Compound	System	Theory	Remark	Result
free-standing (100) slab of nonpolar orthorhombic (Pbcn) ZrO2 with 8 cation layers	pristine surface, indexed using lattice parameters 5.0, 5.6 and 5.2 Å	r2SCAN+rVV10	not checked against measurements; the Pbcn crystal isn't quite a minimum; it may have no barrier to the lower form; only metastable	σ_surf along the 5.18 Å cell vector (tension-positive convention) 2.89 N/m; diagonal component of the surface stress tensor perpendicular to the 5.18 Å lattice vector (tension taken as positive) 11.92 N/m; absolute shear surface stress along the 5.18 Å lattice vector 0.00 N/m
aqueous cleavage of the Si-O bond of Si(C2H5)(OH)2-OSiH3 (a cluster model of a low-k film or a silane's monolayer) by HF2⁻	associative attack at 1 molar etchant, with 3 more water molecules included explicitly	PBE0-D3(BJ)/SMD//B3LYP-D4	this method missed its lab check	Gibbs free energy of the reactant complex relative to the separated reactants at 25 °C 10.5 kJ/mol; ΔG_TS1 relative to the sum of the isolated reactants (Si–F bond making, T = 25 °C) 66.1 kJ/mol; Gibbs free energy change for forming the intermediate adduct from the separated reactants at 25 °C 54.3 kJ/mol; Gibbs free energy of TS2 (Si–O bond cleavage with H transfer) relative to the separated reactants at 25 °C 68.2 kJ/mol; product-complex free energy at 25 °C, referenced to the free reactants 15.8 kJ/mol
β-Ga2O3 (C2/m) with Al on 2.5% of the Ga sites (9.5×10²⁰ cm⁻³)	periodic array of neutral dopants, site beside 6 O, at the undoped r2SCAN lattice, site symmetry m, no spin-orbit coupling	LAK on r2SCAN geometries	the same calculation in HSE06 missed its lab check; another form is close in energy, and other methods may prefer it	calculated ΔE_g on doping (host-like band edges) 0.012 eV
amorphous InGaZnO_x (In/Ga/Zn molar ratio 1/1/4)	Zn atom (neighbours O at 1.91, 1.91 and 1.99 Å; nearest metal Zn at 2.91 Å; 3.92 Å from the defect) at an O vacancy (charge +2; the missing O was bonded to 2 In, 1 Ga and 1 Zn; nearest metals In at 1.9 Å, Zn at 2.0 Å, Ga at 2.4 Å, In at 2.6 Å and Zn at 3.2 Å)	r2SCAN ΔSCF	not checked against measurements; a learned potential made the glass; without the cell's charged background, about 0.2 eV higher per unit of positive charge	Zn 2p core-level binding energy shift relative to the Zn average in the defect-free film 0.72 eV